DFT results

At the r2SCAN meta-GGA level, interstitial Ir in RuSi [Pm-3m] (remark: not checked against measurements; it pushes an atom of Ru off its site) shows a heat of solution of Ir from bulk iridium of 7.63 eV. At the harmonic transition-state theory on optB88-vdW//rev-vdW-DF2 level, the reaction Ir(C2H4)2(Cp)* + H* → Ir(C2H4)2* + CpH* on Ir(100) (remark: the same calculation in rev-vdW-DF2 missed its lab check on barriers; only an estimate, as no saddle converged) shows a log10 of the forward reaction rate per site in s⁻¹ at unit coverages and 200 °C of 7.6, a log10 of the forward reaction rate per site in s⁻¹ at unit coverages and 300 °C of 8.4 and a log10 of the forward reaction rate per site in s⁻¹ at unit coverages and 400 °C of 8.9. According to HSE06 hybrid DFT, Cd on Sn's site in rutile SnO2 [P42/mnm] (charge -1, spin 1/2, about C2h symmetry, nucleus: Sn with 6 O at 2.04 to 2.07 Å, 2.04 Å from the atom with the most spin, mean of 2 alike) (remark: the isotropic part lacks core polarization) has a tin-119 hyperfine tensor eigenvalue with the smallest absolute value of 144 MHz, a ¹¹⁹Sn hyperfine A-tensor eigenvalue with the second-largest absolute value of 151 MHz and a tin-119 hyperfine tensor eigenvalue with the largest absolute value of 152 MHz. At the B2GP-PLYP-D3(BJ)//ωB97X-D3(BJ) level, the gas-phase dissociative ionization e⁻ + Hf(NiPr2)(OMe)3 → Hf(NiPr2)(OMe)2 + OCH3⁺ (rearranged) + 2 e⁻ (remark: not checked against measurements) shows a 0 K thermochemical limit for the reaction of 12.40 eV. At the r²SCAN on HSE06 geometries level, the Cl(O)–Ge(Al) center in α-Al2O3 [R-3c] (charge -1, spin 1/2, about C1 symmetry, nucleus: O with 4 Al at 1.87 to 1.99 Å, 2.78 Å from the atom with the most spin, mean of 2 alike) shows a ¹⁷O quadrupolar coupling constant C_Q of 2.37 MHz and a N↑ − N↓ in the atom's Voronoi cell of 0.053 electrons. According to HSE06-D3(BJ)//r²SCAN+rVV10, the ligand transfer F* + SiCl2(CH3)2 → Cl* + SiFCl(CH3)2, which hands Cl to a top Hf atom (originally bonded to 6 F) on amorphous HfF4 (1.39 nm² cell) (remark: r2SCAN+rVV10 missed its lab check on barriers; a more strongly bound state lies off this path; one site of one small amorphous model) has an effective activation energy E_a,eff (largest uphill climb from any state to a later one, desorption included) of 0.70 eV. According to HSE06 on r²SCAN geometries, an O atom (bonded to 2 Ga and 1 Zn; 2.81 Å from the defect) at interstitial H (charge +1; as a hydroxyl; nearest metals Ga at 2.3 Å, In at 2.6 Å, Ga at 2.8 Å, Ga at 2.8 Å and Ga at 2.9 Å) in amorphous In-Ga-Zn oxide (In:Ga:Zn = 1:2:1) (remark: such values missed their lab check; a learned potential made the glass) has a ¹⁷O quadrupole coupling C_Q (eQV_zz/h) of 5.06 MHz. At the HSE06 on r²SCAN geometries level, an H atom (neighbours Ga at 1.60 Å (which has 3 O), Zn at 1.77 Å (3 O); nearest O at 2.78 and 2.79 Å) at an O vacancy holding two H (charge +2; as one H on metal and a hydroxyl; the missing O was bonded to 2 Ga and 1 Zn; nearest metals Ga at 1.5 Å, Zn at 2.4 Å, Ga at 2.5 Å, Zn at 3.1 Å and Zn at 3.3 Å) in amorphous GaZnO_x (Ga/Zn = 1/1) (remark: such values missed their lab check, which had only other elements; a learned potential made the glass) shows a ²H C_Q of 0.079 MHz and a quadrupolar asymmetry of 0.30.